DFT results

At the r2SCAN+U level, CaEu(OH)2Cl2 [P3m1] shows a Curie temperature (Tc) of 5.0 K, a T$_{MFA}$ of 10 K, a Curie–Weiss temperature of 10 K and a spin-wave bandwidth of 1.1 meV.
At the r2SCAN with spin–orbit coupling level, MgZrCo$_{2}$ [P4/mmm] shows a magnetocrystalline anisotropy coefficient of -0.035 MJ/m³ and an anisotropy energy E$_{ani}$ of -0.0068 meV per magnetic atom.
At the r2SCAN with spin–orbit coupling level, Ta2Co3Ni2 [C2/m] shows a m$_{orb}$(Ta) for M ∥ b of 0.000 Bohr magnetons, a μ$_{orb}$ of Ta (spins ∥ [102]) of 0.005 Bohr magnetons and a μ$_{orb}$ of Ni (spins ∥ [102]) of -0.006 Bohr magnetons.
At the DFT (r2SCAN) level, Mg5Ga2Bi [I4/mcm] shows a stiffness coefficient c$_{12}$ of 19.1 GPa.
According to HSE06 with spin–orbit coupling, holes in MgNiF6 [R-3] (remark: The holes are so heavy that they may hop rather than move in bands, which the calculation assumes) has a S at carrier concentration 1e+18 cm⁻³ and T = 600 K of 912 μV K⁻¹, a S at carrier concentration 1e+19 cm⁻³ and T = 600 K of 713 μV K⁻¹, a S at carrier concentration 1e+20 cm⁻³ and T = 600 K of 515 μV K⁻¹ and a S at carrier concentration 1e+21 cm⁻³ and T = 600 K of 316 μV K⁻¹.
According to r2SCAN with spin–orbit coupling, V$_{2}$Si$_{2}$O$_{7}$ [P$\bar{1}$] has a magnetocrystalline anisotropy coefficient of 0.016 MJ/m³ and an anisotropy energy E$_{ani}$ of 0.0061 meV per magnetic atom.
According to DFT (r2SCAN), Y$_{6}$PtSn$_{2}$ [P$\bar{6}$2m] has a principal EFG component V$_{zz}$ at the Pt site of 30.5 ×10²¹ V/m² and a Pt quadrupolar asymmetry parameter η$_{Q}$ of 0.00.
At the DFT (r2SCAN) level, La$_{8}$CoNiIr$_{2}$ [Cmmm] shows a principal EFG component V$_{zz}$ at the Ir site of -27.0 ×10²¹ V/m², an Ir quadrupolar asymmetry parameter η$_{Q}$ of 0.34, a magnitude of the Ir quadrupole coupling constant of 532 MHz and a highest zero-field quadrupole resonance frequency of the Ir nuclei of 271 MHz.
According to r2SCAN with spin–orbit coupling, Cu$_{2}$CoGa [F$\bar{4}$3m] has a magnetocrystalline anisotropy coefficient of 0.14 MJ/m³ and an anisotropy energy E$_{ani}$ of 0.042 meV per magnetic atom.
At the r2SCAN with HSE06 band edges level, a native titanium interstitial ($\mathrm{Ti_{i}}$) in ordered Zr$_{0.5}$Ti$_{0.5}$O$_{2}$ [P2/c] (at the chemical potential limit most favorable to the defect) (remark: further charges may be stable) shows a formation energy at the VBM for charge state +1 of -0.72 eV.
According to r2SCAN with spin–orbit coupling, Y$_{2}$Ru$_{3}$Ga [R$\bar{3}$m] has an orbital moment μ$_{L}$ of Ru for spins parallel to the c axis of 0.050 Bohr magnetons, an orbital moment μ$_{L}$ of Ga for spins parallel to the c axis of 0.001 Bohr magnetons, an orbital contribution to the Y magnetic moment with spins oriented along the a axis of -0.008 Bohr magnetons, an orbital contribution to the Ru magnetic moment with spins oriented along the a axis of 0.052 Bohr magnetons and an orbital contribution to the Ga magnetic moment with spins oriented along the a axis of -0.004 Bohr magnetons.
At the DFT (r2SCAN) level, Ca3NS [C2/c] shows an electron effective mass at 20° from [101] of 1.8 mₑ, an electron effective mass m$_{e}$* along the b direction of 2.8 mₑ and an electron effective mass at 16° from [10$\bar{1}$] of 3.0 mₑ.
According to DFT (r2SCAN), a cobalt interstitial defect ($\mathrm{Co_{i}}$) in Ta$_{28.57}$O$_{71.43}$ glass (at.%) (site average) (remark: the same calculation in HSE06 failed its lab check; a learned potential made the glass) has an E(+4/+3) - E$_{VBM}$ of 0.13 eV, an E(+3/+2) - E$_{VBM}$ of 0.96 eV, an E(+2/+1) - E$_{VBM}$ of 2.95 eV, an E(+1/0) - E$_{VBM}$ of 3.71 eV and an E(+4/+2) - E$_{VBM}$ of 0.55 eV.
According to DFT (r2SCAN), CeYPt$_{2}$ [Amm2] has an Y quadrupolar asymmetry parameter η$_{Q}$ of 0.34.
At the DFT (r2SCAN) level, GeSi2O6 [C2/c] (at 600 K) shows a κ$_{L}$ of 3.3 W/(m K), a phonon thermal conductivity of the isotopically pure crystal of 3.3 W/(m K), a lattice thermal conductivity of a polycrystal with 100 nm grains of 3.0 W/(m K), a phonon thermal diffusivity D$_{ph}$ of 1.3 mm²/s and a C$_{v}$-weighted anharmonic phonon linewidth as % of frequency of 3.5.
According to r2SCAN+rVV10 and r2SCAN, HfGeSe$_{3}$ [Pnma] has a polaron-renormalized electron effective mass of 0.88 mₑ.